First-principles data

Calculations on Cd2STe (11-20) (R3m, no. 160) (6.5 Å thick film) with HSE06 hybrid DFT yield an electron affinity χ of 3.7 eV.
With DFT (PBEsol), we obtain for K2CdSbH (010) (P2_1/m, no. 11) (7.2 Å thick film) an electron affinity χ of 2.2 eV.
With DFT (PBEsol), we obtain for the (111) surface of Cs2MnBr6 (Fm-3m) (12.2 Å film) an electron affinity χ of 5.1 eV.
Calculations on the (100) face of zinc tantalate (ZnTa2O6) (Imm2, no. 44) (5.6 Å thick film) with DFT (PBEsol) yield an electron affinity χ of 3.1 eV.
Calculations on the (100) surface of NaAgF2 (C2/m) (10.9 Å film) with DFT (PBEsol) yield an electron affinity χ of 3.8 eV.
With HSE06 hybrid DFT, we obtain for the (11-20) surface of Ga3AlP3Sb (R3m) (9.9 Å film) an electron affinity χ of 4.1 eV.
With r²SCAN+rVV10, we obtain for an atomically thin sheet of GeBiSbTe4 (Pm, no. 6) (1L) (remark: doubtful) an electron affinity χ of 4.7 eV.
With r2SCAN meta-GGA, we obtain for Cs2ZnSnTe4 (100) (I-42m, no. 121) (18.0 Å thick film) an electron affinity χ of 3.9 eV.